DFT results

Compound; Space group; Case; Functional; Remark; Result
F_O in amorphous In-Ga-Zn-O (In:Ga:Zn = 2:1:3); -; for E_F at the conduction band minimum and ½F2 and ½O2 reservoirs, at the oxygen site formerly bound to zinc at 1.94 and 1.97 Å and indium at 2.12 and 2.27 Å; HSE06 (relaxed in HSE06); "a learned potential made the glass; not checked against measurements; one site in one model; the ion has left its site, so it's more like an interstitial near a neutral vacancy"; formation energy (charge -1) 0.07 eV
In2O3 (Ia-3) with W on 6.25% of the In sites (1.9×10²¹ cm⁻³); -; periodic array of neutral dopants, site beside 6 O, at the undoped r2SCAN lattice, site symmetry 2, no spin-orbit coupling; LAK on r2SCAN geometries; "not checked against measurements; another form is close in energy, and other methods may prefer it"; "mean energy of the lowest majority-spin W d level in the conduction band (above the valence band edge) 2.83 eV; bottom of the lowest majority-spin W d level in the conduction band (above the valence band edge) 2.65 eV; top of the lowest majority-spin W d level in the conduction band (above the valence band edge) 3.07 eV; filling of the lowest majority-spin W d level in the conduction band 100 %; share on W of the lowest majority-spin W d level in the conduction band 70 %"
bare monoclinic-phase ZrO2 (-111) substrate; -; "surface O atom (bonded to 2 Zr, and to Si of the adsorbate; 0.1 Å above the adsorbate-free surface's top heavy atom) beside reacted SiHMe3 (split into C3H9Si (on O) and H (on Zr)), coverage = 0.75/nm2"; r2SCAN ΔSCF on r2SCAN+rVV10 geometries; "its lab check passed, but had no case like this; other products may be lower"; "core-level O 1s binding energy (from the vacuum level of the adsorbate-free surface, calibrated to one measured line) 536.06 eV; core-level O 1s binding-energy shift (relative to the substrate's own line) 0.91 eV; initial-state part of the O 1s shift (relative to the substrate's own line) 0.21 eV; final-state (screening) part of the O 1s shift (relative to the substrate's own line) 0.70 eV"
unimolecular gas-phase decomposition of Ir(CO)(N2) to Ir(CO) + N2; -; -; CCSD(T)//ωB97X-D3(BJ); not checked against measurements; bond dissociation energy at 0 K 1.04 eV
elemental ruthenium; No. 194; Cd substituting for Ru at the I1 intrinsic stacking fault on (0001); PBEsol on r2SCAN geometries; "not checked against measurements; the reference site may not be converged"; segregation energy (on the site nearest the fault plane, negative if bound) -0.510 eV
reaction Ti(CH3CH(CH3)O)2(NH)* → Ti(CH3CH(CH3)OH)(CH3CH(CH3)O)N* on N/Ti-terminated TiN(100); -; -; harmonic transition-state theory on rev-vdW-DF2; this method missed its lab check on barriers; "log10 of the forward rate constant in s⁻¹ (200 °C) -7.3; log10 of the forward rate constant in s⁻¹ (300 °C) -3.9; log10 of the forward rate constant in s⁻¹ (400 °C) -1.5; log10 of the backward rate constant in s⁻¹ (300 °C) 10.8"
Mo self-adatom on Mo(110) with 25 at.% Ti in the outermost layer; -; -; RPBE; "the same calculation in r2SCAN+rVV10 missed its lab check on metal adatoms; the added element's arrangement is assumed"; adsorption energy from the free atom (negative if bound) -4.684 eV
a-InGaZnO4 (cooling rate 3 K/ps); -; "O atom (bonded to 2 In and 1 Ga; 3.71 Å from the defect) at interstitial H (charge +1; as a hydroxyl; nearest metals Zn at 2.4 Å, In at 2.7 Å, Zn at 2.9 Å, Ga at 3.0 Å and Zn at 3.0 Å)"; r2SCAN; "such values missed their lab check; a learned potential made the glass; includes a lasting rearrangement of the glass"; "quadrupole coupling C_Q of ¹⁷O 5.01 MHz; field-gradient asymmetry η 0.17"
the reaction Ni(tmeda)(CH3)Cl* → Ni(tmeda)Cl* + CH3* on Al/Ni-terminated NiAl(110); -; tmeda: tetramethylethylenediamine; optB88-vdW//rev-vdW-DF2; "this method puts whole depositions too far uphill; a bond is so stretched that an adsorbate may be little more than its pieces"; reaction energy (each species adsorbed separately) -0.62 eV
gaseous Mg(NEtMe)(OH)⁻; -; doublet, anion of: (ethylmethylamido)(hydroxo)magnesium; ωB97X-D3(BJ); -; "Mg-N distance 1.975 Å; Mg-O distance 1.884 Å; N-Mg-O angle 125 degrees"
BH-covered Cu(111); -; slab cell with a surface area of 0.9 nm²; rev-vdW-DF2; -; "work function (15.5 per nm²) 5.46 eV; mean Bader charge per adsorbate (15.5 per nm²) -0.09 e; work function (18.9 per nm²) 4.88 eV; mean Bader charge per adsorbate (18.9 per nm²) -0.08 e"
Os2Al3 intermetallic; No. 139; chemical (antisite) disorder, long-range order parameter 0.75, where 1 is ordered and 0 random, begun with parallel moments; PBEsol; -; "density 11.0 g/cm³; volume change from the perfect crystal with as many sites (uncertain by 0.5 points or more) 2.3 %"